{"formula": "SrCdZnAs₂ (strontium cadmium zinc arsenide)", "sg": "P3m1, #156", "case": "under biaxial strain of +3% in the (0001) plane", "xc": "PBE", "elastic strain energy [meV/atom]": 12.20, "half-trace of the in-plane stress tensor (compression negative) [GPa]": 2.453}